{"compound": "Nb2O3I4", "space_group": "C2/c", "system": "(40-1) surface", "method": "r²SCAN+D4", "surface energy σ [J/m2]": 0.14}